Computed values

NbAs (I4_1md) was studied in MACE-MPA-0 (machine-learned potential), where its energy of formation equals -0.65 eV per atom.
A neutral In-on-Ag antisite (site 2 of 2) in Ag2InGaSe4 (I-4) (32-atom cell, from the pure elements) was studied in PBE+D3 (remark: doubtful: it includes the strain energy of another functional's geometry), where its defect formation energy equals 1.21 eV.
Within DFT-PBEsol, a Ga_Ge center (site 2 of 2) in Zr3Ge3N8 (C2) (sublattice concentration 1/6) is found to have a net spin moment of the cell of 0.995 μB and a largest spin moment on one atom of 0.116 μB.
Within MACE-MPA-0 (machine-learned potential), NbHf2VO8 (C222) is found to have a volume of 13.7 Å³ per atom.